Computed values

formula; symmetry; functional; result
BaIr2In6Ga3; P6/mmm; PBEsol; resistivity of a square wire of width 8 nm at 300 K 56.7 μΩ·cm
K₂Na₃C₂N₇; P1, no. 1; r²SCAN, of the electrons alone, at long wavelengths; "RI 1.628; Δn 0.157"